orthorhombic AuCd3Sr4 (space group No. 25) was studied in SevenNet-0 (machine-learned potential) (remark: without LO-TO splitting), where its highest-frequency Γ mode without LO–TO splitting equals 99 cm⁻¹. tetragonal F14N2Pd (space group No. 87) (under biaxial strain of +4.5% in the (001) plane, other dimensions fixed) was studied in PET-OMAD-S+D3(BJ) (machine-learned potential), where its E_strained − E_unstrained equals 4.321 meV atom⁻¹ and its mean in-plane normal stress in the tension-positive convention equals 0.982 GPa. Within DFT (PBEsol), monoclinic Al4InN12Sc6Y (space group No. 8) is found to have an E_form of -1.44 eV/atom. Within DFT (PBEsol), murdochite-type Mg6MnO8 (+1% uniaxial strain parallel to [001]) is found to have a density ρ of 3.710 g/cm³, a mean NN distance of 2.006 Å, a minimum first-shell distance around O of 1.911 Å, a distance from O to its farthest first-shell neighbor of 2.120 Å and a mean transverse normal strain of -0.230 %. HfZrO4 (space group I41/a) (+0.5% biaxial strain in the (001) plane) was studied in HSE06@PBE, where its calculated minimum direct band gap equals 6.251 eV. Within SOGGA11, monoclinic Nb2PtS4Se2 (space group No. 12) (ε_biax = -1.2% in the (010) plane) is found to have a N(E) within ~0.2 eV of EF of 0.174 states/eV per atom. trigonal INiO6Rb (space group No. 149) (under an applied pressure of 1.5 GPa) was studied in revTPSS, where its electron band mass equals 3.02 m₀. tetragonal CSi7 (space group No. 115) (+3% uniaxial strain parallel to [110]) was studied in GFN1-xTB (tight binding), where its N(E) within ~0.2 eV of EF equals 0.031 states/eV per atom, its E_strained − E_unstrained equals 5.520 meV atom⁻¹ and its σ (uniaxial, tension positive) equals 3.231 GPa.